First-principles data

DFT (LDA) gives a two-dimensional crystal of SnGeCr4Si2Se12 a net magnetization of 0.60 μB/atom.